DFT results

Compound, Space group, Functional, Remark, Result
RbBe2Br5, "C2, no. 5", r2SCAN+rVV10 shifted to the HSE06 gap, -, long-wavelength refractive index 1.78; ion-clamped dielectric constant 3.18; optical constant n at 589 nm 1.81; birefringence in the long-wavelength limit 0.005; optical birefringence at 589 nm 0.005; ν_d 40
sphalerite ZnTe, -, r2SCAN+rVV10, -, mean Zn Bader volume 16.8 Å^3; mean Te Bader volume 39.4 Å^3
SrPdAu4In, "I-4m2, no. 119", DFT (r2SCAN), -, worst-axis ρ_0λ 20.8 ×10⁻¹⁶ Ω m²
Li2CaPuO6, "R-3, no. 148", r2SCAN shifted to the HSE06 gap+SOC, -, calculated absorption threshold measured from the band-gap energy 0.02 eV; lowest photon energy with direct absorption coefficient α_dir ≥ 10 μm⁻¹ 2.24 eV; optical absorption coefficient for vertical transitions at a wavelength of 589 nm 0.00 per μm; ideal solar conversion efficiency of a 0.5 micron thick PV cell without phonon-assisted absorption 16.5 %
MgPtSc2O6, R-3, DFT (r2SCAN), -, valence-band separation E_v1 − E_v2 0.57 eV
PtIrTe6, "R-3, no. 148", r2SCAN+rVV10, -, calculated E_g (with SOC) 0.00 eV
MnNb2Te6, "C2/m, no. 12", r2SCAN+rVV10, -, mean Mn Bader volume 12.2 Å^3; mean Nb Bader volume 15.6 Å^3; mean Te Bader volume 32.8 Å^3
C8N2F4, "P2_12_12_1, no. 19", r2SCAN+rVV10, -, mean C Bader volume 8.6 Å^3; mean N Bader volume 22.2 Å^3; mean F Bader volume 15.2 Å^3
C14H14FeO7, P21, r2SCAN+rVV10 shifted to the HSE06 gap, -, lowest photon energy with direct absorption coefficient α_dir ≥ 1 μm⁻¹ 4.62 eV; calculated absorption threshold measured from the band-gap energy 0.00 eV; lowest photon energy with direct absorption coefficient α_dir ≥ 10 μm⁻¹ 4.62 eV; optical absorption coefficient for vertical transitions at a wavelength of 589 nm 0.00 per μm; ideal solar conversion efficiency of a 0.5 micron thick PV cell without phonon-assisted absorption 0.0 %
HfFe6Al6, Immm, DFT (r2SCAN), -, d(log moment)/d(log volume) 1.75; bulk modulus of elasticity 130 GPa
TiTa3Mn4, P4/mmm, DFT (r2SCAN), -, unscreened Drude plasma energy 4.75 eV; minimum unscreened ħω_p over polarizations 4.62 eV; ħω of the lowest plasmon 21.93 eV; solar absorptance at zero transmittance 44 %; fraction of daylight transmitted by a 10-nm-thick film 11 %; energy width ΔE of the hyperbolic window 0.00 eV
Ni2Au3Zn4, "C2/m, no. 12", DFT (r2SCAN), "metallic, and in good metals electrons carry most of the heat", K/μ 3.96; speed of sound (longitudinal) 3.96 km/s; shear sound velocity 1.72 km/s; average sound speed v_avg 1.94 km/s; T_Debye 239 K; minimum lattice thermal conductivity κ_min 0.70 W/m-K